r2SCAN+rVV10 predicts that NiCp2 adsorbed on bare Rh(111) (molecular adsorbate, areal density 1.01 nm⁻²) (remark: partly dissociated, with a bond stretched by over 18%; the clean slab may have lower forms) has a closest bonding distance of adsorbate Ni to surface Rh of 2.39 Å, a closest bonding distance of adsorbate C to surface Rh of 2.10 Å, a largest Ni-C bond length change upon adsorption of 2.577 Å, a maximum change in C–C bond length upon adsorption of 0.068 Å and a largest C-H bond length change upon adsorption of 0.022 Å.